Simulation summary

With rev-vdW-DF2, we obtain for the reaction cyclo[CCH(O)CH2CH2CCHCHCH]* → CHCHCCH(O)CH2CH2CCH* on Rh(100) a C-C distance in the transition state (breaking bond) of 1.91 Å, a magnitude of the transition state's imaginary frequency (rigid slab) of 558 cm-1, a net Bader charge on the adsorbate in the transition state of -0.94 e and a zero-point correction to the forward barrier of -0.07 eV.